C1 Nb2 Si1 in P6₃/mmc, #194, (112̄0)-oriented surface, 8.0 Å film | HSE06 hybrid DFT | vacuum work function 3.94 eV
TiTaMnIr, (110) film, about 9 Å thick, with Co for the outermost Ir | DFT-LDA | net spin moment 0.00 Bohr magnetons per atom
NiSi in Pmmn, Mo substituting for Ni, 1 in 16 | DFT-LDA (remark: doubtful: it includes the strain energy of another functional's geometry) | substitutional energy 1.08 eV
Ba1 Nb4 O6 in Cmmm, #65 | HSE06 hybrid DFT | density of states N(E) averaged over approximately E_F ± 0.4 eV 0.164 states/eV per atom
bismuth oxysulfide in Pnnm, #58, (100)-oriented surface, 5.7 Å film | HSE06 hybrid DFT | computed bandgap energy 2.03 eV
Co1 Hf3 In2 Zr3 in P6̄2m, #189 | PET-OMat-S (machine-learned potential) | cell volume per atom 21.2 Å³/atom
Ce1 Li2 N2 in P3̄m1, #164, C_{N} defect, 1 in 12 | DFT (PBEsol) | a-axis lattice constant 3.567 Å | length of lattice vector c 5.418 Å | mean dopant–neighbour distance over the 7 closest atoms 2.334 Å | relative change in volume per atom 0.924 %
SrScCuTe3 in P21/m | DFT (PBEsol) | lowest optical-branch frequency at the BZ center (negative for an imaginary mode) 35.04 cm⁻¹
KCdBiCl6 in P312, neutral Cl vacancy, 27-atom cell, from the pure elements | r2SCAN+D3(BJ) | E_f 3.19 eV
CdZn7S8 in Pm, Al substituting for Zn (site 4 of 7), 1 in 14 | optB88-vdW (remark: doubtful: it includes the strain energy of another functional's geometry) | substitutional energy 0.74 eV
B2 Co3 Zr1 in P6/mmm, #191 | OFR2 | density of states N(E) averaged over approximately E_F ± 0.4 eV 0.529 states/eV per atom
Co1 Ga4 La1 Rh2 in R3̄m, #166, Rhᵢ× defect, 32-atom cell, from the pure elements | DFT (PBEsol) | E_f 0.51 eV
Al1 Ni6 Te2 in Cm, #8 | HSE06 hybrid DFT | density of states N(E) averaged over approximately E_F ± 0.4 eV 0.392 states/eV per atom
Ru1 Zn3 in I4/mmm, #139, (100)-oriented surface, 9.3 Å film | r2SCAN meta-GGA | average nearest-neighbour interatomic distance 2.563 Å | distance between the top and bottom atomic planes of the slab 8.015 Å | closest atom–atom distance 2.493 Å
Ba1 Cl1 N3 in P2₁/m, #11 | HSE06 hybrid DFT | computed widest band gap in the vicinity of the Fermi level 5.415 eV | computed electronic gap between occupied and empty levels 5.415 eV
O7 Sb1 Y3 in Cmcm, #63, Ge_{Sb} defect, 1 in 4 | DFT-LDA (remark: doubtful: it includes the strain energy of another functional's geometry) | substitutional energy 0.17 eV